First-principles data

- InAl2N3 in P3m1, uniaxially strained by +1% along [0001]: DD-PBE0 calculated band gap 2.33 eV
- HgCdSe2 in Cm, at 4 GPa: PBE0-1/3 calculated band gap 1.82 eV
- Co2Si2Ge in P-3m1, at the lattice parameters of Co2Ga2Ge: SCAN calculated band gap 0.00 eV
- Mg2VO4 in C2/m: HISS calculated band gap 4.46 eV
- MgPbSe2 in P-3m1: optB88-vdW calculated band gap 0.80 eV
- CsCO3 in R-3c: HISS calculated band gap 0.00 eV
- LaAl2LuO6 in P3m1: DD-r2SCANH calculated band gap 5.24 eV
- Ga4SiO8 in C2/m, +1.5% equibiaxial strain in (001): r²SCAN calculated band gap 3.19 eV
- VTe2 in P-6m2, -1% equibiaxial strain in (0001): SOGGA calculated band gap 0.00 eV
- InGa2N3 in I-4m2: HSE calculated band gap 1.81 eV
- SnGeS2Se2 in C2: GGA-PBEsol calculated band gap 0.00 eV
- TaVSn2 in I4mm: HISS calculated band gap 0.00 eV
- CaZnOSe in P63mc: DD-PBE0+SOC calculated band gap 3.39 eV
- Ga4CN2O in I-42m: HSE calculated band gap 2.72 eV
- SrK2S2 in P-3m1: r²SCAN calculated band gap 3.10 eV
- K3SeO4H in P-43m: revM06 calculated band gap 5.56 eV
- Rb3YI6 in R-3: HSE calculated band gap 4.64 eV
- VMoSi in Ima2, at the lattice parameters of TiMoSi: HSE calculated band gap 0.00 eV
- reidite-type HfSiO4: WC calculated band gap 4.83 eV; vs experimental value: HfSiO4 (amorphous): band gap = 6.0 eV
- ZrSnS4 in P-3m1, periodic 1/1 multilayer: TASK calculated band gap 1.71 eV
- HfTiRh6 in P4/mmm: HSE calculated band gap 0.00 eV
- MgCdHg2Te4 in I-42m: PBE0 calculated band gap 1.61 eV
- V2Te in P4/nmm, at the lattice parameters of Ta2Te: HSE06+D3(BJ) calculated band gap 0.00 eV
- LaCo2SnSi in I4mm: HSE calculated band gap 0.00 eV
- BiTeBr in P21/m: rMGGAC calculated band gap 1.91 eV; vs experimental value: BiTeBr (P3m1): band gap = 0.47 eV (295 K, indirect, absorption edge)
- Sc2Zn3Al in Cm: HISS calculated band gap 0.00 eV
- Bi4SeTe5 in C2/m: r2SCAN+D3(BJ) calculated band gap 0.55 eV
- InAl4BP6 in P3m1, at the lattice parameters of InAl4BAs6: HSE calculated band gap 0.87 eV
- SnGe3O4 in P1, +2.25% equibiaxial strain in (001): HSE calculated band gap 2.26 eV
- NaAgCdSiTe4 in I-4, at the lattice parameters of NaAgZnSiTe4: rSCAN calculated band gap 1.69 eV
- Ga3AlAs4 in Amm2: HISS calculated band gap 2.04 eV; vs experimental value: Ga0.75Al0.25As (alloy, F-43m): band gap = 1.81 eV (film, 300 K, direct, reflectivity)
- Cs2MoOF5 in I4mm, -3.6% equibiaxial strain in (001): PBEsol0 calculated band gap 3.91 eV